Calculated properties

According to PBEsol with a finer k-mesh on r2SCAN+rVV10 geometries, a short-circuited MIM structure (insulator: wurtzite ZnO(0001), electrodes: RuAl(110)) (thickness = 8 cation planes, misfit strain applied to the CsCl-type RuAl electrodes, abrupt interfaces and a single domain assumed) (remark: the same calculation in HSE06 missed its lab check; the electrode is strained by up to 6.2%; an electrode reconstructed; carriers spilled into the film in r2SCAN+rVV10, so barriers and fields reflect a pinned band edge, not the interface) has an electron Schottky barrier height with polarization pointing away from the interface of -1.00 eV, an electron Schottky barrier height with polarization pointing toward the interface of 0.00 eV, a φ$_{Bp}$ at the interface where P points from the electrode into the film of 1.70 eV and a hole barrier height for polarization directed toward the interface of 0.70 eV.